1. short-circuited Pt(111)/Hf0.5Zr0.5O2(111)/Pt(111) capacitor with the film in the ferroelectric Pca2_1 phase, 6 cation planes thick, ordered alloy, fcc Pt strained to fit the film, abrupt single-domain model, polarization counted from cubic fluorite, with W in place of all the outermost cations and 1 O added for each outermost cation at its top interface: PBEsol on r2SCAN+rVV10 geometries (remark: not checked against measurements; an electrode reconstructed) energy difference between the polarities (polarized up minus down) 0.07 J/m²
2. a shorted capacitor of tetragonal (P4mm) PbZr0.5Ti0.5O3 (001) between Pd(001) electrodes, 16 cation planes thick, ending in (Zr,Ti)O2 below and PbO above, ordered alloy, fcc Pd strained to fit the film, single domain: PBEsol with a finer k-mesh on r2SCAN+rVV10 geometries (remark: not checked against measurements; an interface reacted) energy difference between the polarities (polarized up minus down) -0.98 J/m²
3. wurtzite Al0.67Sc0.33N(0001) capacitor with short-circuited Pt(111) electrodes, 8 cation planes thick, ordered alloy with zigzag chains of the rarer cation, fcc Pt strained to fit the film, abrupt single-domain model, with Ta in place of the metal of the electrode's first plane at its top interface: spin-polarized r2SCAN+rVV10 on geometries relaxed without spin (remark: not checked against measurements; an electrode reconstructed) energy difference between the polarities (polarized up minus down) 2.35 J/m²
4. shorted FeCAP made of (001)-oriented Pca21 Hf0.5Zr0.5O2 and (111)-oriented, titanium-terminated TiN electrodes, 8 cation planes thick, ordered alloy, rock-salt TiN strained to fit the film, abrupt single-domain model, polarization counted from cubic fluorite, with Ru in place of the metal of the electrode's first plane at its top interface: PBEsol with a finer k-mesh on r2SCAN+rVV10 geometries (remark: not checked against measurements) energy difference between the polarities (polarized up minus down) -1.18 J/m²
5. a shorted capacitor of polar (Pca21) Hf0.5Zr0.5O2 (001) between Mo(110) electrodes, 8 cation planes thick, ordered alloy, bcc Mo strained to fit the film, abrupt single-domain model, polarization counted from cubic fluorite, with V in place of all the outermost cations and 1/2 O added for each outermost cation at its top interface: RPBE on r2SCAN+rVV10 geometries (remark: not checked against measurements) energy difference between the polarities (polarized up minus down) -0.51 J/m²
6. RhAl(001)/PbZr0.5Ti0.5O3(001)/RhAl(001) capacitor (P4mm film, Rh-terminated electrodes) under short-circuit boundary conditions, 16 cation planes thick, ending in (Zr,Ti)O2 below and PbO above, ordered alloy, CsCl-type RhAl strained to fit the film, abrupt single-domain model: PBEsol on r2SCAN+rVV10 geometries (remark: not checked against measurements; the electrode is strained by up to 5.2%) energy difference between the polarities (polarized up minus down) -0.26 J/m²
7. ferroelectric t-BaTiO3(001) (P4mm) between (001)-oriented platinum plates with no voltage across them, thickness 17 cation planes, BaO ends, fcc Pt electrodes strained to the ferroelectric, ideal sharp monodomain model, complete Sr replacement of the top interface's outermost cations: PBEsol with a finer k-mesh on r2SCAN+rVV10 geometries (remark: not checked against measurements) energy difference between the polarities (polarized up minus down) 0.39 J/m²
8. wurtzite Al0.67Sc0.33N(0001) capacitor with short-circuited Mo(110) electrodes, 8 cation planes thick, ordered alloy with zigzag chains of the rarer cation, bcc Mo strained to fit the film, abrupt single-domain model, with Hf in place of all the outermost cations at its top interface: PBEsol with a finer k-mesh on r2SCAN+rVV10 geometries (remark: not checked against measurements) energy difference between the polarities (polarized up minus down) -1.02 J/m²